First-principles data

crystal; space group; case; functional; result
rhombohedral intermetallic Hf2Ti2Ru; R-3m; fixed Ti2Nb2Ru cell; LDA; average DOS within approximately ±0.2 eV of the Fermi level 0.947 states/eV per atom
orthorhombic intermetallic Y2InSn; Amm2; -; PBEsol; "average DOS within approximately ±0.2 eV of the Fermi level 0.723 states/eV per atom; mean Fermi speed 3.579 10⁵ m/s; G_VRH 37.80 GPa; Young's modulus (Voigt–Reuss–Hill average) 95.73 GPa; unscreened plasma energy averaged over polarisation directions 3.258 eV; orientation-averaged ρλ product 18.43 10⁻¹⁶ Ω m²"
orthorhombic intermetallic TaNb2; Cmcm; -; HSEsol+SOC; average DOS within approximately ±0.2 eV of the Fermi level 1.156 states/eV per atom
tetragonal yttrium platinum phosphide YPt3P; P4mm; -; WC; average DOS within approximately ±0.2 eV of the Fermi level 0.458 states/eV per atom